We ran DFT (PBEsol) on Na2CuAg3Cl6 (C2) (-3.6% biaxial strain parallel to (100), zero out-of-plane strain) (remark: doubtful) and found that its minimum first-shell distance around Na is 2.655 angstrom.